Computed values

HSE gives Ti3AuN [Pm-3m] (+3% biaxial strain in the (001) plane, other dimensions held) a theoretical Eg of 0.00 eV.